DFT results

| Compound | Symmetry | Case | Method | c44 [GPa] | Polycrystalline Poisson's ratio ν (Hill average) | Aggregate compressional wave velocity VP [km s⁻¹] | Isotropic aggregate VS [km s⁻¹] | θD from the mean sound velocity [K] |
|---|---|---|---|---|---|---|---|---|
| ordered HgS₀.₇₅Se₀.₂₅ | No. 156 | same cell size and shape as Cd₄S₃Se | PBEsol | 11.35 | 0.402 | 3.235 | 1.309 | 149.9 |